DFT results

ωB97M-V//ωB97X-D3(BJ) run on gas-phase electron-impact dissociative ionization TiH + e⁻ → H⁺ + Ti + 2e⁻ (remark: not checked against measurements; a ground state's spin is unsure) finished: 0 K thermochemical threshold energy = 15.72 eV
ωB97M-V//ωB97X-D3(BJ) run on gas-phase dissociative ionization e⁻ + Ta(OMe)2 → Ta(OMe) + OCH3⁺ (rearranged) + 2 e⁻ (remark: not checked against measurements; a ground state's spin is unsure) finished: 0 K thermochemical threshold energy = 12.60 eV
r²SCAN-D4//ωB97X-D3(BJ) run on F⁻ formation from gaseous VOF2 by electron-induced ion-pair dissociation, leaving VOF⁺ (remark: not checked against measurements) finished: 0 K thermochemical threshold energy = 11.25 eV
ωB97M-V//ωB97X-D3(BJ) run on gas-phase dissociative electron attachment e⁻ + SiMe2(OEt)2 → SiMe2(OEt)⁻ + OEt (remark: not checked against measurements; a structure keeps a stray imaginary mode) finished: 0 K thermochemical threshold energy = 4.16 eV
B2GP-PLYP-D3(BJ)//ωB97X-D3(BJ) run on electron-induced ion-pair dissociation of gaseous BBr3(CO) into CO⁺ and BBr3⁻ (remark: not checked against measurements) finished: 0 K thermochemical threshold energy = 13.24 eV
r²SCAN-D4//ωB97X-D3(BJ) run on the gas-phase dissociative ionization e⁻ + WBr5 → WBr4⁺ + Br + 2 e⁻ (remark: not checked against measurements) finished: 0 K thermochemical threshold energy = 9.86 eV
PBE0-D3(BJ)//ωB97X-D3(BJ) run on the gas-phase dissociative ionization e⁻ + BiF3 → BiF2 + F⁺ + 2 e⁻ (remark: not checked against measurements) finished: 0 K thermochemical threshold energy = 21.73 eV
PBE0-D3(BJ)//ωB97X-D3(BJ) run on Cl⁻ formation from gaseous CoCl2(NH2) by electron-induced ion-pair dissociation, leaving CoCl(NH2)⁺ (remark: not checked against measurements; a ground state's spin is unsure) finished: 0 K thermochemical threshold energy = 7.91 eV
ωB97M-V//ωB97X-D3(BJ) run on dissociative attachment of a free electron to CFBr2I (gas phase, products CBr2I⁻ and F) (remark: not checked against measurements) finished: 0 K thermochemical threshold energy = 2.11 eV
r²SCAN-D4//ωB97X-D3(BJ) run on ion-pair process e⁻ + AlCl2(NiPr2)(g) → AlCl2⁻(g) + NiPr2⁺(g, rearranged) + e⁻ (remark: not checked against measurements) finished: 0 K thermochemical threshold energy = 6.78 eV
B2GP-PLYP-D3(BJ)//ωB97X-D3(BJ) run on gas-phase dissociative electron attachment e⁻ + ZrCp(OH) → ZrCp⁻ + OH (remark: not checked against measurements) finished: 0 K thermochemical threshold energy = 5.15 eV
CCSD(T)//ωB97X-D3(BJ) run on I⁺ fragment ion production via e⁻ + ZnHI → ZnH + I⁺ + 2e⁻ in the gas phase (remark: not checked against measurements) finished: 0 K thermochemical threshold energy = 13.70 eV
r²SCAN-D4//ωB97X-D3(BJ) run on gas-phase ion-pair formation e⁻ + Ta(NtBu)F2 → Ta(NtBu)F⁺ + F⁻ + e⁻ (remark: not checked against measurements) finished: 0 K thermochemical threshold energy = 10.41 eV
r²SCAN-D4//ωB97X-D3(BJ) run on gas-phase dissociative electron attachment e⁻ + ZnMe(OPh) → Zn(OPh)⁻ + CH3 (remark: not checked against measurements) finished: 0 K thermochemical threshold energy = 0.82 eV
CCSD(T)//ωB97X-D3(BJ) run on gas-phase dissociative ionization e⁻ + In(NMe2)2 → In(NMe2)⁺ + NMe2 + 2 e⁻ (remark: not checked against measurements) finished: 0 K thermochemical threshold energy = 7.60 eV
PBE0-D3(BJ)//ωB97X-D3(BJ) run on O⁺ fragment ion production via e⁻ + COBr → CBr + O⁺ + 2e⁻ in the gas phase (remark: not checked against measurements) finished: 0 K thermochemical threshold energy = 21.40 eV